First-principles data

When RuAl2 [Fddd] is calculated with HSE06 hybrid DFT (remark: doubtful: it includes the strain energy of another functional's geometry), the formation enthalpy is -0.88 eV atom⁻¹.
We ran r2SCAN meta-GGA on the Sr_Na defect (site 3 of 3) in sodium neptunium oxide Na₅NpO₆ [C2/m] (on 1 of 15 sublattice sites) and found that its energy of substitution is -2.76 eV.
When LaY₅As₃P₃ [Cm] is calculated with r2SCAN meta-GGA, the calculated density is 5.061 g/cc, the mean nearest-neighbour (NN) spacing is 2.863 Å, the length of lattice vector a is 7.129 Å, the lattice parameter b is 12.35 Å, the unit-cell parameter c is 7.126 Å and the lattice parameter β (conventional cell) is 109.5 degrees.
When the Vac_In⁰ defect in intermetallic Mg₃Ni₂In₂ [R3̄m] (28-atom supercell, elemental reference states) is calculated with r2SCAN meta-GGA, the formation energy is 2.01 eV.
When the (100) surface of copper tantalum oxide CuTa₂O₆ [Imm2] (8.5-Å-thick slab) is calculated with DFT (PBEsol), the total magnetic moment per atom is 0.11 Bohr magnetons per atom.
When the gallium aluminum telluride GaAlTe₃ [Cc] is calculated with HSE06 hybrid DFT, the volume is 32.2 Å³/atom.
We ran LAK on Bi₅AsSb₂Se₄Te₈ [Pm] (remark: doubtful: it includes the strain energy of another functional's geometry) and found that its ΔE_mix vs. R3m Bi₃SbSe₂Te₄ and R3m As₃SbSe₂Te₄ is 5.967 meV atom⁻¹.
When the (110) surface of Hf5MnFe4 [P4/mmm] (6.6 Å film) is calculated with DFT (PBEsol), the surface energy γ is 2.50 J m-2.
When BaRhO₆I [P312] is calculated with HSE06 hybrid DFT, the computed bandgap energy is 3.22 eV.
When the Pt_Sc defect in zircon ScVO₄ (on 1 of 6 sublattice sites) is calculated with r2SCAN meta-GGA, the total magnetic moment per cell is 1 μB and the maximum atom-resolved spin moment is 0.561 μB.
When the (100) surface of yttrium manganese palladium silicide YMnPdSi₂ [I4̄m2] (6.0-Å-thick slab) is calculated with HSE06 hybrid DFT, the E_vac − EF is 4.16 eV.
We ran DFT (PBEsol) on the Pd_Zr⁰ defect (13-fold site) in intermetallic Zr₄PdAg [P4/mmm] (24-atom supercell, elemental reference states) and found that its formation energy is 0.50 eV.
We ran HSE06 hybrid DFT on a two-dimensional crystal of cobalt chloride CoCl₃ [R3̄] (3 ML) and found that its computed smallest direct gap is 3.429 eV.
We ran BLYP on SrCuTaS4 [P21/m] and found that its computed largest gap near EF is 2.060 eV and its computed gap between the highest occupied and lowest unoccupied levels is 2.060 eV.
We ran PBE0 on the Ge_Si defect in high-pressure clinoenstatite (MgSiO₃) [C2/c] (on 1 of 12 sublattice sites) and found that its computed largest gap near EF is 7.057 eV and its computed gap between the highest occupied and lowest unoccupied levels is 7.057 eV. In the lab, undoped MgSiO3 (enstatite, Pbca) shows a band gap of 8.8 eV (300 K, normal-incidence specular reflectance).
When the (010) surface of Sc₆As₂S [C2/m] (3.7-Å-thick slab) is calculated with r2SCAN meta-GGA, the N(E) within ~0.2 eV of EF is 1.138 states/eV per atom.